Computed values

Compound; System; Functional; Remark; C_Q (e²qQ/h) of ¹¹⁵In [MHz]; Quadrupolar asymmetry parameter ηQ
InGaZnO4 (amorphous); "In atom (with a share of the trapped electrons; neighbours O at 2.14, 2.32, 2.46 and 2.47 Å; nearest metal Zn at 3.04 Å; 2.65 Å from the defect) at interstitial H (charge -1; as a hydroxyl; nearest metals Zn at 2.3 Å, Zn at 2.5 Å, Zn at 2.6 Å, In at 2.7 Å and Ga at 3.3 Å)"; LAK on r2SCAN geometries; "such values missed their lab check, which had only other elements; a learned potential made the glass; it may ionize in a larger cell; metals trap two of the electrons, and in HSE06 such forms are almost never as stable as charge +1"; -423; 0.53